Simulation summary

When O vacancy with added H near the amorphous Al2O3/amorphous InGa3Zn2O8 interface (at a depth of 0.4 Å in amorphous Al2O3 from interface 2) is calculated with r²SCAN (remark: one site in one model; includes a wider rearrangement of the stack; a lower structure may be missing; the passivant doesn't stay bonded at the defect; not checked against measurements), the E_B, positive when bound, relative to interstitial H 4.1 Å deep in amorphous Al2O3, E_F = E_VBM of amorphous InGa3Zn2O8 is 0.11 eV, the E_b (positive if bound) vs. interstitial H 4.1 Å into amorphous Al2O3, E_F at mid-gap of amorphous InGa3Zn2O8 is 0.11 eV and the binding energy (positive if bound) relative to interstitial H 4.1 Å into the amorphous Al2O3, Fermi level at the CBM of amorphous InGa3Zn2O8 is 0.11 eV.